DFT results

- KCuFeSe2 (space group I-4m2): r2SCAN shifted to the HSE06 gap n⊥c (λ = 589 nm) 2.63, real part of the refractive index for E ∥ c at 589 nm 2.45
- SnPd₈Si₂ (space group C2/m, No. 12): HSE06 theoretical band gap 0.00 eV
- SnIn₃Br₅ (space group P2₁2₁2₁, No. 19): r2SCAN+rVV10 Sn-site Vzz -4.22 ×10²¹ V/m², quadrupole asymmetry parameter for tin 0.64
- GaSi₂₃ (space group Pm-3n, No. 223): r²SCAN ωp 1.63 eV, square root of the mean-square Fermi velocity 3.53 ×10⁵ m/s, bulk resistivity × electron mean free path 66.4 ×10⁻¹⁶ Ω m²
- FeCoLi₄O₆ (space group P1, No. 1): r2SCAN+U E_form -1.76 eV/atom
- MnSrAsO₆ (space group P312, No. 149): r2SCAN+U Sr-site Vzz -7.58 ×10²¹ V/m², quadrupole asymmetry parameter for strontium 0.00, modulus of the strontium nuclear quadrupole coupling e²Qq/h 55.9 MHz, max. NQR freq. (Sr) 9.32 MHz, Mn-site Vzz -1.47 ×10²¹ V/m², quadrupole asymmetry parameter for manganese 0.00
- Pt₂YGeSi (space group P4/nmm, No. 129): r²SCAN reflectivity (450 nm) 40 %, reflectivity (550 nm) 50 %, reflectivity (633 nm) 56 %, reflectivity (650 nm) 57 %
- GeSiON₂ (space group P2₁, No. 4): r²SCAN effective mass of electrons along the crystallographic b axis 0.41 mₑ, electron effective mass in a direction tilted 16 degrees from the c axis 0.43 mₑ, electron effective mass at 16° from the normal to the bc plane 0.45 mₑ
- Ti₂ICl₃ (space group Pmn2₁, No. 31): r2SCAN+U+rVV10 absolute value of the spin moment μS at the Ti site (SOC included) 1.55 μ_B
- MgCoSn (space group P4/nmm): r²SCAN maximum spin moment within an atomic sphere 1.15 μ_B
- ZnPt₅Pd₄ (space group P4/mmm, No. 123): r²SCAN average interband ε₂ between 800 and 2500 nm 52
- Co₃WTi₄ (space group P4/mmm, No. 123): r2SCAN + spin-orbit coupling orbital moment μL of W for spins parallel to the c axis 0.003 μ_B, μ_orb of W (spins ∥ [110]) 0.013 μ_B
- PaHo₃K₃S₈ (space group R-3m, No. 166): HSE06 (remark: 4f levels left out) theoretical smallest valence-to-conduction band separation at the same k-point 1.85 eV
- KTlBaF6 (space group P-31c): r²SCAN valence-band separation Ev1 − Ev2 0.00 eV
- CuCrTi₂ (space group P4/mmm, No. 123): r²SCAN 3d orbital population per Ti atom (occupied states) 2.9, normalized first moment of the occupied Ti 3d projected density of states about EF -1.72 eV, 3d orbital population per Cr atom (occupied states) 5.2, normalized first moment of the occupied Cr 3d projected density of states about EF -1.81 eV, 3d orbital population per Cu atom (occupied states) 9.6, normalized first moment of the occupied Cu 3d projected density of states about EF -3.57 eV
- Au₃Cu₂Ta (space group P4/mmm, No. 123): r²SCAN 5d orbital population per Ta atom (occupied states) 4.1, normalized first moment of the occupied Ta 5d projected density of states about EF -2.55 eV, 3d orbital population per Cu atom (occupied states) 9.8, normalized first moment of the occupied Cu 3d projected density of states about EF -2.56 eV, 5d orbital population per Au atom (occupied states) 9.7, normalized first moment of the occupied Au 5d projected density of states about EF -5.14 eV
- CrY₂SrN₄ (space group Cmcm, No. 63): r²SCAN 4d orbital population per Y atom (occupied states) 1.5, normalized first moment of the occupied Y 4d projected density of states about EF -3.13 eV, 3d orbital population per Cr atom (occupied states) 4.3, normalized first moment of the occupied Cr 3d projected density of states about EF -3.55 eV, 2p orbital population per N atom (occupied states) 4.2, normalized first moment of the occupied N 2p projected density of states about EF -3.33 eV
- TiMn₂Se₆ (space group C2/m, No. 12): r2SCAN+rVV10 modulus of rigidity 17.3 GPa, modulus of elasticity 44.1 GPa, Poisson ratio (ν) 0.28, density 5.32 g cm⁻³, bulk modulus −V(∂P/∂V) 28.8 GPa, A^U 6.3
- Sr₃P₂O₂S₆ (space group P-3m1, No. 164): r²SCAN volume per atom 22.6 A^3/atom
- C₂₂H₂₈Ag₂N₄O₁₀S₂ (space group P-1, No. 2): r2SCAN+rVV10 stiffness coefficient c45 -11.0 GPa, stiffness coefficient c46 -1.0 GPa, stiffness coefficient c56 7.0 GPa
- Dy₂C₃O₉ (space group I2₁3, No. 199): r²SCAN electron effective mass m* 5.20 mₑ
- VPb₃Br₈ (space group R-3m, No. 166): HSE06 theoretical band gap 2.88 eV
- Ga₂MnBaGe (space group P4/mmm, No. 123): r²SCAN normalized volume derivative of the magnetic moment, (V/M)(dM/dV) 1.75, bulk modulus −V(∂P/∂V) 52.9 GPa
- ScTl₄Br₇ (space group C2/m, No. 12): r2SCAN+rVV10 effective mass of electrons along the crystallographic b axis 1.2 mₑ, effective electron mass in the c direction 9.9 mₑ
- Zn₁₁MgSr (space group C2/m, No. 12): r²SCAN distance between nearest zinc atoms 2.57 angstrom, nearest-neighbour Mg–Zn distance 2.62 angstrom, nearest-neighbour Sr–Zn distance 3.24 angstrom
- NiHf₂GeSi (space group C2/m, No. 12): r²SCAN imaginary dielectric function ε2 (interband only) at 3 eV 14, imaginary dielectric function ε2 (interband only) at 5 eV 11
- EuGa₂Se₄O₁₂ (space group P2/m, No. 10): r²SCAN effective mass of electrons along the crystallographic b axis 0.54 mₑ, conduction-band effective mass at 13° from [10−1] 0.56 mₑ, conduction-band effective mass at 12° from [101] 1.1 mₑ
- Zn₃Ho (space group Pnma, No. 62): r²SCAN reflectance dip wavelength 480 nm, reflectance at the dip 53 %
- Sn₄Ni₁₅Mg (space group P4/mmm, No. 123): r²SCAN net magnetic moment μ 0.12 μB/atom
- MgPdSi2 (space group P21/m): r²SCAN volume per atom 16.4 A^3/atom
- Sr₂CaP₂O₈ (space group R-3m, No. 166): r²SCAN B/G ratio 1.99, P-wave velocity VP 6.37 km s⁻¹, shear wave velocity 3.49 km s⁻¹, average speed of sound 3.89 km s⁻¹, TD 501 K, minimum lattice thermal conductivity 1.4 W/(m K)
- SnRh₄Mg₂Y (space group R-3m, No. 166): r²SCAN imaginary dielectric function ε2 (interband only) at 3 eV 9.5, imaginary dielectric function ε2 (interband only) at 5 eV 8.0